Calculated properties

[rev-vdW-DF2] CH3N(C)CH2 adsorbed on the Rh(111) surface: minimum adsorbate–surface C–Rh distance = 1.94 angstrom, minimum adsorbate–surface N–Rh distance = 2.21 angstrom, longest C-N bond length in the adsorbate = 1.48 angstrom, intramolecular C–H bond length of the adsorbed species = 1.10 angstrom